Calculations on Ti2CoRuPt2Al2 (C222, #21) with HISS (remark: doubtful: the cell and its end members may not have kept one structure) yield an energy of mixing from TiCoPtAl and TiRuPtAl in the I-4m2 structure of -147.9 meV/atom.